DFT results

Sr4SbAsBr2 (I-4m2, #119) by PET-OMat-S (machine-learned potential) → formation energy from the elements -1.57 eV/atom
Co7Mo (P-6m2, #187) by MACE-MPA-0 (machine-learned potential) → formation energy from the elements 0.05 eV/atom
Pb2SnCd3As3Sb3 (Cm, #8) by PBEsol → formation energy from the elements 0.06 eV/atom
Al2Ru2TaGe (I4/mmm, #139) by HSE06 → formation energy from the elements -0.62 eV/atom
Ag4Cu4Ir (I4/mmm, #139) by SOGGA11 (remark: doubtful: it includes the strain energy of another functional's geometry) → formation energy from the elements 0.23 eV/atom
beta-gallium sesquioxide (C2/m, #12) by MACE-MPA-0 (machine-learned potential) → formation energy from the elements -2.02 eV/atom [measured: formation enthalpy = -256 kcal/mol]
ZnMg2As2 (Ibam, #72) by vdW-DF2 (remark: doubtful: it includes the strain energy of another functional's geometry) → formation energy from the elements -0.36 eV/atom
Au2Ir3 (R-3m, #166) by TM (remark: doubtful: it includes the strain energy of another functional's geometry) → formation energy from the elements 0.29 eV/atom
Hg2C (Fm-3m) by PBEsol → formation energy from the elements 1.52 eV/atom
Ag3Zr (P4/nmm, #129) by PET-MAD-S 1.6 (machine-learned potential) → formation energy from the elements -0.03 eV/atom
Co2NiTa (P4/mmm, #123) by AM05 (remark: doubtful: it includes the strain energy of another functional's geometry) → formation energy from the elements -0.29 eV/atom
Hf2VB6 (P6/mmm) by WC → formation energy from the elements -0.90 eV/atom
AgAlTiS4 (C2) by HSE06 → formation energy from the elements -0.99 eV/atom
PtCoFe9Mn (I4/mmm, #139), I4/mmm-ordered, unlike-pair fraction 100% by BEEF-vdW (remark: doubtful: it includes the strain energy of another functional's geometry) → formation energy from the elements -0.02 eV/atom
Sn6NiCo5 (Cmmm, #65) by PBEsol → formation energy from the elements 0.06 eV/atom
GaBN2 (Aem2, #39) by r²SCAN+rVV10 → formation energy from the elements -0.77 eV/atom